DFT results

PBEsol ΔSCF on r2SCAN geometries predicts that a F dopant on an O site complexed with a Zr dopant on an Y site (F_O–Zr_Y) in cubic yttrium sesquioxide (Ia-3) (charge 0, on the Y site with 6 O at 2.25 to 2.33 Å, atom: O with 1 Zr at 2.07 Å and 3 Y at 2.28 to 2.35 Å, 2.1 Å from the defect) (remark: such values missed their lab check) has a ΔBE(O 1s) vs. defect-free bulk of 0.30 eV. rev-vdW-DF2 predicts that the band of the Mo-O stretch of O bonded to two Al and Mo (mixed with the Al-O stretch of O bonded to two Al and Mo; one mode per cell) at the reacting site after the step MoCl5 → MoCl4* + Cl* on adsorbate-free α-Al2O3(0001) (1.4 nm² cell) (remark: the product may have lower forms) has an average length of the stretching bonds of 1.885 Å. r2SCAN ΔSCF on r2SCAN+rVV10 geometries predicts that a surface N atom (bonded to 2 Si, and to Al of the adsorbate; 0.3 Å below the adsorbate-free surface's top heavy atom) beside intact adsorbed AlMe2(OiPr) on beta-Si3N4 (0001) (clean surface) (coverage 0.67 per nm²) (remark: its lab check passed, but had no case like this; the surface is metastable, as it has a lower form; at best metastable, as a reacted form is lower) has a BE(N 1s) relative to E_vac of the surface prior to adsorption (single-line experimental calibration) of 402.74 eV, an EB(N 1s) − EB(substrate N 1s) of 0.10 eV, a N 1s BE shift from the substrate line (initial-state part only) of -0.04 eV and a final-state (screening) contribution to the N 1s binding energy shift from the substrate line of 0.14 eV. HSE gives an H interstitial near the Al2O3/In0.5Ga0.5As(110) interface (0.2 Å into the amorphous Al2O3 from interface 2, the lower (110) face of In0.5Ga0.5As against Al2O3, bonded to 1 As at charge +1, bonded to 1 Al + 1 Ga at charge -1) (remark: one site in one model; a metastable level; includes a wider rearrangement of the stack; the H stays a proton, with its electrons on the stack's own atoms; this method missed its lab check) a Fermi level position above the In0.5Ga0.5As VBM where the stable charge state changes between 0 and -1 of 0.02 eV, a trap depth below the In0.5Ga0.5As conduction band edge, 0/-1 transition of 0.50 eV, a defect level (0/-1) above EV of a-Al2O3 of 3.30 eV and a separation between the amorphous Al2O3 conduction-band edge and the 0/-1 trap level, EC − Et of 2.13 eV. r2SCAN+rVV10 gives a polar orthorhombic Hf0.5Zr0.5O2(111) thin film (space group Pca2_1) with iridium (111) top and bottom electrodes shorted together (6 cation planes thick, ordered alloy, fcc Ir strained to fit the film, abrupt single-domain model, polarization counted from cubic fluorite, polarized from bottom to top, with one O vacancy just under cation plane 2 from the bottom (by its place in the cubic fluorite), on a site that is threefold in the bulk, one per 45 Å², neutral cell, planes counted from the interface that the polarization points away from) (remark: not checked against measurements; the defect may be spread over several sites) a layer-resolved density of states at EF for cation layer 1 of 0.069 per eV per cation, a layer-resolved density of states at EF for cation layer 2 of 0.0031 per eV per cation, a layer-resolved density of states at EF for cation layer 3 of 0.00013 per eV per cation, a layer-resolved density of states at EF for cation layer 4 of 0.00019 per eV per cation, a layer-resolved density of states at EF for cation layer 5 of 0.0034 per eV per cation and a layer-resolved density of states at EF for cation layer 6 of 0.064 per eV per cation. r2SCAN+rVV10 predicts that zinc blende AlN co-doped with 16.7% Ga and 16.7% Y on the cation sites (stress-free, one quasi-random Al32Ga8Y8N48 cell) (remark: not checked against measurements) has an a-axis lattice constant of 4.527 Å. optB88-vdW//rev-vdW-DF2 gives the reaction H2O* + O* → 2 OH* on Al/Cu-terminated θ-CuAl2(101) (remark: not checked against measurements) a surface reaction energy ΔE, each adsorbate in its own cell of -0.12 eV. harmonic transition-state theory on optB88-vdW//rev-vdW-DF2 gives the reaction MoCp(CO)2(NO)* → MoCp(CO)(NO)* + CO* on Mo(110) precovered with 4.6 NH per nm² (1.75 nm² cell) (remark: the same calculation in rev-vdW-DF2 missed its lab check on clean surfaces' barriers; may be too fast, as any rise to the separated fragments isn't counted) a common logarithm of the reaction probability per surface collision from the gas phase at 300 °C, layer blocking not included of 0.0.